Calculated properties

Crystal, Symmetry, Functional, Volume [Å³ per atom]
CsCr5Te2Se6, C2/m, GGA-PBE, 24.2
MgMn2As2, P-4m2, r²SCAN, 21.7
FeMoO4Br, P4/nmm, r²SCAN+U+rVV10, 17.6
Cd2HfF8, I-42m, r²SCAN+rVV10, 13.2